First-principles data

[ωB97M-V/SMD//B3LYP-D4 with no outer waters] aqueous [Zn(CN)(H2O)5]⁺ ion, octahedral, singlet, ligand bound by 1 C; ligand, in any protonation state: cyanide: Zn–C(ligand) Wiberg bond index = 0.31, smallest Wiberg bond order among the Zn–OH2 bonds = 0.08, max Wiberg BO for Zn–aqua bonds = 0.10